DFT results

| formula | system | theory | remark | out-of-plane IR intensity per cell [km/mol] |
|---|---|---|---|---|
| hydroxylated α-cristobalite SiO2(101) (single silanols, 4.9 OH/nm²) | band of the bend of OH bonded to Si (one mode per cell) at the reacting site after the step O-HfCl3* + MeOH → O-HfCl2(OMe)* + HCl (earlier: HfCl4 binds at O-H and loses Cl as HCl), 1.6 nm² cell | rev-vdW-DF2 | not checked against measurements; the product may have lower forms | 18 |